Calculated properties

formula  space group  functional  result
tetragonal NdCoGe  #129  DFT-r2SCAN  mean Bader charge (Nd) 1.36 e; mean Bader charge (Co) -0.29 e; mean Bader charge (Ge) -1.07 e
hexagonal Y<sub>2</sub>Rh<sub>3</sub>Sb  #194  DFT-r2SCAN  mean Bader charge (Y) 1.63 e; mean Bader charge (Rh) -1.03 e; mean Bader charge (Sb) -0.15 e
monoclinic MnIrGe<sub>2</sub>  #12  DFT-r2SCAN  mean Bader charge (Mn) 0.52 e; mean Bader charge (Ir) -0.83 e; mean Bader charge (Ge) 0.15 e
orthorhombic TlCdI<sub>3</sub>  #62  r2SCAN+rVV10  mean Bader charge (Tl) 0.63 e; mean Bader charge (Cd) 0.90 e; mean Bader charge (I) -0.51 e
Cs2ZnPdCl6  I4/mmm  r2SCAN+rVV10  mean Bader charge (Cs) 0.88 e; mean Bader charge (Zn) 1.18 e; mean Bader charge (Pd) 0.71 e; mean Bader charge (Cl) -0.61 e
Nb2NiPd  P4/mmm  DFT-r2SCAN  mean Bader charge (Nb) 0.83 e; mean Bader charge (Ni) -0.60 e; mean Bader charge (Pd) -1.07 e
cubic Ir<sub>2</sub>CuGa  #225  DFT-r2SCAN  mean Bader charge (Ir) -0.61 e; mean Bader charge (Cu) 0.36 e; mean Bader charge (Ga) 0.86 e
monoclinic Zr<sub>2</sub>Fe  #12  DFT-r2SCAN  mean Bader charge (Zr) 0.83 e; mean Bader charge (Fe) -1.65 e